{"compound": "W2RuNi", "space_group": "I4/mmm", "system": "(100) slab, 5.7 Å film", "method": "MS1", "D(E) averaged from about 0.2 eV below to about 0.2 eV above EF [states/eV per atom]": 0.931}
{"compound": "NaMnSi2O6", "space_group": "C2/c", "system": "neutral O-site vacancy (V_O) (site 1 of 3), 40-atom cell, from the pure elements", "method": "r2SCAN+rVV10", "formation energy E_f [eV]": 5.56}
{"compound": "CoAgAl", "space_group": "I4mm", "method": "MACE-MPA-0 (machine-learned potential)", "B0 [GPa]": 119}
{"compound": "Mg4IrRhSn2", "space_group": "P-6m2", "system": "neutral Sn-site vacancy (V_Sn) (next to 3 Rh), 32-atom cell, from the pure elements", "method": "HSE06", "remark": "doubtful: it includes the strain energy of another functional's geometry", "formation energy E_f [eV]": 3.09}
{"compound": "B19 VPt", "space_group": "Pmma", "method": "rev-vdW-DF2", "remark": "doubtful: it includes the strain energy of another functional's geometry", "E_form [eV per atom]": -0.59}
{"compound": "barium zinc oxysulfide (BaZnOS)", "space_group": "P3m1", "system": "(11-20) slab, 8.0 Å film", "method": "HSE06", "electron affinity (EA) [eV]": 1.51}
{"compound": "Zn2GeSiN4", "space_group": "I-42m", "system": "C replacing N (C_N), 1 in 16", "method": "r2SCAN+D3(BJ)", "remark": "doubtful", "net spin magnetic moment per cell [μB]": 1, "largest single-site spin moment (m_max) [μB]": 0.387}
{"compound": "FeAuSb4", "space_group": "P2/m", "system": "(110) surface, 9.4 Å film", "method": "r2SCAN", "mean nearest-neighbour distance [Å]": 2.492, "film thickness (nucleus to nucleus) [Å]": 7.183, "separation of the closest pair of atoms [Å]": 2.394}
{"compound": "CsCuAs", "space_group": "C2/m", "system": "(010) slab, 4.1 Å film", "method": "N12", "valence band maximum below the vacuum level [eV]": 2.63}
{"compound": "Cr2AlB2", "space_group": "Cmmm", "system": "(100) slab, 4.4 Å film", "method": "PBEsol", "workfunction [eV]": 4.33}
{"compound": "NbWMo2Te8", "space_group": "Pm", "method": "rVV10", "D(E) averaged from about 0.4 eV below to about 0.4 eV above EF [states/eV per atom]": 0.399}
{"compound": "Sr2Zn3O5", "space_group": "Immm", "system": "(010) slab, 4.2 Å film", "method": "PBEsol", "surface energy per unit area [J m-2]": 0.74}
{"compound": "Fe5Co3B4", "space_group": "Cm", "system": "neutral B-site vacancy (V_B) (next to 2 B, 1 Co and 7 Fe), 36-atom cell", "method": "HSEsol", "D(E) averaged from about 0.4 eV below to about 0.4 eV above EF [states/eV per atom]": 0.293, "spin polarization near EF [%]": -33.32, "net spin magnetic moment per cell [μB]": 53.42, "largest single-site spin moment (m_max) [μB]": 3.082}
{"compound": "Au2Al", "system": "(001)-oriented film, about 11 Å thick, with Ag for the outermost Au", "method": "PBEsol", "mean nearest-neighbour distance [Å]": 2.664, "distance between the outermost atomic planes [Å]": 9.003, "dNN between a substituted site and the rest of the film [Å]": 2.696}
{"compound": "TaWCo4", "space_group": "P-3m1", "system": "(10-10) surface, 12.1 Å film", "method": "EV93", "workfunction [eV]": 3.78}
{"compound": "MgV2ZrO6", "space_group": "R3", "system": "neutral O-site vacancy (v_O) (site 2 of 2), 40-atom cell", "method": "PBEsol", "net spin magnetic moment per cell [μB]": 16, "largest single-site spin moment (m_max) [μB]": 1.583}
{"compound": "Nb2Cr3Si", "space_group": "R-3m", "system": "neutral Cr-site vacancy (V_Cr), 24-atom cell", "method": "r2SCAN-L", "D(E) averaged from about 0.4 eV below to about 0.4 eV above EF [states/eV per atom]": 0.807}
{"compound": "PdNi2Al3", "space_group": "P4/mmm", "method": "PET-OMat-S (machine-learned potential)", "E_form [eV per atom]": -0.72}
{"compound": "Ti2MnFeRh2Al2", "space_group": "P-4m2", "system": "neutral Fe-on-Mn antisite, 32-atom cell", "method": "r2SCAN", "remark": "doubtful", "D(E) averaged from about 0.4 eV below to about 0.4 eV above EF [states/eV per atom]": 0.252, "spin polarization near EF [%]": -12.57, "net spin magnetic moment per cell [μB]": 3.001, "largest single-site spin moment (m_max) [μB]": 3.607}
{"compound": "Hf3PtS8", "space_group": "C2/m", "system": "Bi substituting for S (site 3 of 4), 1 in 24", "method": "PET-OMat-S (machine-learned potential)", "remark": "doubtful: it includes the strain energy of another functional's geometry", "ΔE_sub [eV]": 2.14}
{"compound": "Mg14CuAl", "space_group": "P-6m2", "system": "neutral Mg-site vacancy (V_Mg) (next to 2 Al and 10 Mg), 48-atom cell, from the pure elements", "method": "PBEsol", "remark": "doubtful", "formation energy E_f [eV]": 0.91}
{"compound": "Sc3Ir2Co", "space_group": "Cmmm", "system": "(010) slab, 13.4 Å film", "method": "HSE06", "D(E) averaged from about 0.2 eV below to about 0.2 eV above EF [states/eV per atom]": 0.339, "spin polarization near EF [%]": 14.09, "largest single-site spin moment (m_max) [μB]": 1.828}
{"compound": "ScPdSi", "space_group": "Pnma", "system": "Ge substituting for Si, 1 in 8", "method": "HSE06", "ΔE_sub [eV]": 0.10}
{"compound": "V2NAs", "space_group": "P6_3/mmc", "system": "Sn replacing vanadium (Sn_V), 1 in 16", "method": "r2SCAN+D3(BJ)", "ΔE_sub [eV]": 5.78}